Computed values

La2Pt2Te (P4/mbm) by r²SCAN+rVV10 => resistivity times mean free path along worst axis 32.5 ×10⁻¹⁶ Ω m²